First-principles data

According to HSE06, Mg2O(OH)2 (P-3m1) has a calculated electronic band gap of 5.9 eV. At the r2SCAN+rVV10 level, Li4CuO2F3 (C2/m) shows a crystallographic density Dx of 3.57 g/cm3, a formation energy with respect to competing phases of 37 meV/atom and a cohesive energy of 4.31 eV atom⁻¹. At the r2SCAN+rVV10 level, ScSeI (Pmmn) shows a crystallographic density Dx of 4.51 g/cm3 and a cohesive energy of 4.53 eV atom⁻¹. At the r2SCAN+U level, PbV₃O₁₀P (P2₁/c) shows a crystallographic density Dx of 4.68 g/cm3 and a formation energy with respect to competing phases of 2 meV/atom. According to HSE06, RbBeP (P63/mmc) has a calculated electronic band gap of 1.6 eV. At the r2SCAN+rVV10 level, the cesium manganese telluride Cs₂Mn₃Te₄ (C222) shows a ΔHf of -0.9 eV atom⁻¹. At the r2SCAN level, the barium strontium titanium oxide BaSrTi₂O₆ (Cm) shows a net magnetization of 0.0 μB per atom. According to r2SCAN, HfIr intermetallic (Pnma) has a crystallographic density Dx of 17.17 g/cm3, a formation energy with respect to competing phases of 51 meV/atom, a cohesive energy of 7.74 eV atom⁻¹ and a D(EF) of 0.45 per eV per atom. According to PBE, the calcium tin fluoride CaSnF₆ (R3̄) has a net magnetization of 0.0 μB per atom. According to r2SCAN, the manganese nickel nitride Mn₃NiN (I4/mcm) has a largest local moment of 3.07 μB, a volume magnetization μ0M of 0.00 T, an abs(P(EF)) of 0.0 % and an E(lowest non-FM order) − E(FM) of -33 meV per magnetic atom. According to r2SCAN, Hf₂V₃Ga intermetallic (P6₃/mmc) (spin polarisation off) has a crystallographic density Dx of 9.81 g/cm3, a cohesive energy of 5.14 eV atom⁻¹ and a D(EF) of 1.31 per eV per atom. At the r2SCAN level, LaPdCu intermetallic (Pnma) shows a crystallographic density Dx of 8.17 g/cm3, a formation energy with respect to competing phases of 22 meV/atom, a cohesive energy of 4.54 eV atom⁻¹ and a D(EF) of 0.57 per eV per atom. At the r2SCAN+rVV10 with independent particles and HSE06's gap, at long wavelengths level, the cesium rubidium bismuth hydride Cs₂Rb₂BiH (Cmc2₁) (gap: HSE06, wavelength: 589, thickness: 500) shows a zero-frequency IPA refractive index n(0) of 2.54 and an IPA birefringence Δn(0) in the static limit of 0.073. At the r2SCAN+U level, the strontium lutetium uranium oxide Sr₂LuUO₆ (P2₁/c) shows a volume per atom of 15 A^3/atom. As measured, TaAs2 (C2/m) has a density of 10.34 g/cm³ (NbAs2 type, X-ray density, X-ray diffraction). At the r2SCAN level, the tantalum arsenide TaAs₂ (C2/m) shows a crystallographic density Dx of 10.14 g/cm3, a formation energy with respect to competing phases of -113 meV/atom, a cohesive energy of 5.10 eV atom⁻¹ and a D(EF) of 0.07 per eV per atom. At the DD-r2SCANH with spin-orbit coupling level, the rubidium aluminum fluoride RbAlF₄ (P4/mbm) shows a calculated electronic band gap of 13.6 eV.